Calculated properties

MnScO3 (space group P63cm) / r2SCAN+U / mean CLTE (100 K): 2.0 10⁻⁶/K / mean CLTE (200 K): 5.5 10⁻⁶/K / mean CLTE (300 K): 7.3 10⁻⁶/K / mean CLTE (400 K): 8.2 10⁻⁶/K / mean CLTE (500 K): 8.7 10⁻⁶/K / mean CLTE (700 K): 9.1 10⁻⁶/K
CuAu-ordered CuInS2 (space group P-4m2) / r²SCAN / mean CLTE (1000 K): 10.1 10⁻⁶/K / mean CLTE (1300 K): 10.1 10⁻⁶/K
TiSi2-type TiGe2 / r²SCAN / mean CLTE (100 K): 7.7 10⁻⁶/K / mean CLTE (200 K): 11.4 10⁻⁶/K / mean CLTE (300 K): 12.4 10⁻⁶/K / mean CLTE (400 K): 12.9 10⁻⁶/K / mean CLTE (500 K): 13.1 10⁻⁶/K / mean CLTE (700 K): 13.3 10⁻⁶/K
L12 Fe3Ge / r²SCAN / mean CLTE (1000 K): 12.5 10⁻⁶/K / mean CLTE (1300 K): 12.4 10⁻⁶/K
calcium rhodium germanide CaRh2Ge2 (space group I4/mmm) / r²SCAN / mean CLTE (1000 K): 11.1 10⁻⁶/K / mean CLTE (1300 K): 11.2 10⁻⁶/K
L12-ordered Cu3Ag / r²SCAN / mean CLTE (1000 K): 17.7 10⁻⁶/K
Ga3AlSb4 (space group P-43m) / r2SCAN+rVV10 / mean CLTE (1000 K): 6.6 10⁻⁶/K / mean CLTE (1300 K): 6.6 10⁻⁶/K
Mg2SnSiN4 (space group I-42m) / r²SCAN / mean CLTE (200 K): 2.4 10⁻⁶/K / mean CLTE (300 K): 4.1 10⁻⁶/K / mean CLTE (400 K): 5.0 10⁻⁶/K / mean CLTE (500 K): 5.6 10⁻⁶/K / mean CLTE (700 K): 6.2 10⁻⁶/K / mean CLTE (1000 K): 6.5 10⁻⁶/K